The Sc–Ti complex (ScZr–TiZr) in monoclinic ZrO2 was studied in PBE0 (remark: the host may rearrange around Sc_Zr–Ti_Zr(+2); the host may rearrange around Sc_Zr(+1)), where its binding energy (positive if they attract) (Sc_Zr(+1) + Ti_Zr(+1) → Sc_Zr–Ti_Zr(+2)) equals 0.07 eV.
Within HSE, H at an interstitial site (H_i) in MgHf2O5 in Cmcm is found to have a transition level above valence band (+1/-1) of 4.34 eV and a transition level below conduction band (+1/-1) of 2.11 eV.